Simulation summary

Mo₁₀NbTi₃Ta₂ (space group Amm2) | r2SCAN+SOC (remark: doubtful: it includes the strain energy of another functional's geometry) | energy of mixing from TaNb2Mo5 and TaTi2Mo5 in the I4/mmm structure: -5.417 meV/atom